CuMg₂GaSe₄ [I4̄2m] by r²SCAN+rVV10 -> density 4.35 g/cm3, formation energy ΔEcp relative to the most competing phases 42 meV atom⁻¹, cohesive energy of the solid 3.68 eV per atom
Mg2NiNb2O8 [C2/c] by r²SCAN+U -> density 4.92 g/cm3, formation energy ΔEcp relative to the most competing phases 26 meV atom⁻¹
ScFeB₄ [Pbam] by r2SCAN -> density 4.66 g/cm3, formation energy ΔEcp relative to the most competing phases -21 meV atom⁻¹, cohesive energy of the solid 6.21 eV per atom, Fermi-level density of states 0.25 per eV per atom
ordered Sr₀.₅Ca₀.₅Ga₂O₄ [P2₁] by r2SCAN -> density 4.56 g/cm3, formation energy ΔEcp relative to the most competing phases 9 meV atom⁻¹, cohesive energy of the solid 5.13 eV per atom
zinc blende magnesium selenide by r²SCAN+rVV10 -> density 3.29 g/cm3, formation energy ΔEcp relative to the most competing phases 24 meV atom⁻¹, cohesive energy of the solid 3.71 eV per atom; vs lab value: MgSe (phase not stated): cohesive energy 662 kJ/mol (heats of formation); MgSe (rock salt, Fm-3m): density 4.21 g/cm³
La₄GeTe₃ [Cmmm] by r2SCAN -> density 6.23 g/cm3, formation energy ΔEcp relative to the most competing phases 2 meV atom⁻¹, cohesive energy of the solid 5.01 eV per atom, Fermi-level density of states 0.43 per eV per atom
La₃ZnSi₃ [Cmcm] by r2SCAN -> density 5.56 g/cm3, formation energy ΔEcp relative to the most competing phases 118 meV atom⁻¹, cohesive energy of the solid 4.55 eV per atom, Fermi-level density of states 0.49 per eV per atom
σ-Nb₂Rh by r2SCAN -> density 9.65 g/cm3, formation energy ΔEcp relative to the most competing phases -5 meV atom⁻¹, cohesive energy of the solid 6.47 eV per atom, Fermi-level density of states 0.88 per eV per atom
Cu₂AlBS₄ [I4̄] by r2SCAN -> density 3.76 g/cm3, formation energy ΔEcp relative to the most competing phases 11 meV atom⁻¹
Hf4CoGa [F-43m] by r2SCAN -> density 12.33 g/cm3, formation energy ΔEcp relative to the most competing phases 73 meV atom⁻¹, cohesive energy of the solid 5.80 eV per atom, Fermi-level density of states 0.80 per eV per atom
Pr3RuCl3 [Pnma] by r²SCAN+rVV10 -> density 5.89 g/cm3, formation energy ΔEcp relative to the most competing phases -44 meV atom⁻¹, Fermi-level density of states 0.38 per eV per atom
Pd₃Se₂ [R32] by r2SCAN -> density 8.38 g/cm3, formation energy ΔEcp relative to the most competing phases 16 meV atom⁻¹, cohesive energy of the solid 3.78 eV per atom, Fermi-level density of states 0.37 per eV per atom
ScHf₂NbCo₈ [R3m] by r2SCAN -> density 9.96 g/cm3, formation energy ΔEcp relative to the most competing phases 43 meV atom⁻¹, cohesive energy of the solid 5.29 eV per atom, Fermi-level density of states 0.70 per eV per atom
BaMg₂P₂ [P3̄m1] by r²SCAN+rVV10 -> density 3.31 g/cm3, formation energy ΔEcp relative to the most competing phases -120 meV atom⁻¹, cohesive energy of the solid 3.72 eV per atom
Y₂MgPd₃ [P4/mmm] by r2SCAN -> density 7.35 g/cm3, formation energy ΔEcp relative to the most competing phases 40 meV atom⁻¹, cohesive energy of the solid 4.53 eV per atom, Fermi-level density of states 0.43 per eV per atom
LuCu4Al8 [I4/mmm] by r2SCAN -> density 5.58 g/cm3, formation energy ΔEcp relative to the most competing phases 3 meV atom⁻¹, cohesive energy of the solid 4.06 eV per atom, Fermi-level density of states 0.26 per eV per atom